Computed values

r²SCAN predicts that a two-dimensional structure of Pb8SeS7 (remark: doubtful: the cell and its end members may not have kept one structure) has an E_mix (reference: PbSe and PbS sheets of the same type) of 2.739 meV atom⁻¹.
revTPSS gives a two-dimensional structure of Pb8Se5S3 (remark: doubtful: the cell and its end members may not have kept one structure) an E_mix (reference: PbSe and PbS sheets of the same type) of 7.302 meV atom⁻¹.